{"compound": "ScPd4Ga", "space_group": "C2/m", "method": "r2SCAN meta-GGA", "mean imaginary part of the interband dielectric function from 800 to 2500 nm": 33}